Simulation summary

Crystal	System	Functional	Remark	¹⁷O quadrupolar coupling constant C_Q [MHz]
low-density amorphous structure of InGaZnO4 at 5.53 grams per cubic centimetre	O atom (bonded to 1 In and 3 Zn; 3.52 Å from the defect) at an O vacancy holding one H (charge +1; as H on metal; the missing O was bonded to 1 Ga and 2 Zn; nearest metals Zn at 2.1 Å, Ga at 2.2 Å, Zn at 2.5 Å, Zn at 3.3 Å and Ga at 3.8 Å)	HSE06 on r²SCAN geometries	such values missed their lab check; a learned potential made the glass; includes a lasting rearrangement of the glass	1.78